Computed values

MoV₃ in Fm3̄m, neutral vacancy on the Mo sublattice, 32-atom cell, V-rich by r2SCAN+D3(BJ)+SOC -> defect formation enthalpy ΔHf 3.48 eV
Ga2Al2PAs3 in Cm, neutral Al vacancy (next to 2 As and 2 P), 32-atom cell, from the pure elements by SevenNet-l3i5 (machine-learned potential) -> defect formation enthalpy ΔHf 3.03 eV
GaIn₅P₂Sb₄ in Pmm2, neutral native Ga interstitial, 24-atom cell, from the pure elements by hybrid DFT (HSE06) (remark: doubtful: it includes the strain energy of another functional's geometry) -> defect formation enthalpy ΔHf 1.80 eV
TiCs₂P₂ in Ibam, neutral vacancy on the Cs sublattice, 30-atom cell, from the pure elements by MACE-MPA-0 (machine-learned potential) -> defect formation enthalpy ΔHf 1.36 eV